Task: estimate the r²SCAN+rVV10 result for initially bare Nb(110), after adsorbing 3.3 Br per nm² (0.92 nm² cell).
Answer: number of broken back bonds in the cell 0